First-principles data

Task: estimate the RPBE result for the titanium silicide TiSi2 (space group #63) (C49, axes ordered a < c < b, [001] uniaxial tension, transverse and shear stresses relaxed).
Answer: tensile Cauchy stress σ at a strain of 1% 2.45 GPa, tensile Cauchy stress σ at a strain of 2.5% 6.00 GPa, tensile Cauchy stress σ at a strain of 5% 11.4 GPa, tensile Cauchy stress σ at a strain of 7.5% 15.6 GPa, tensile Cauchy stress σ at a strain of 10% 18.4 GPa and tensile Cauchy stress σ at a strain of 12.5% 20.6 GPa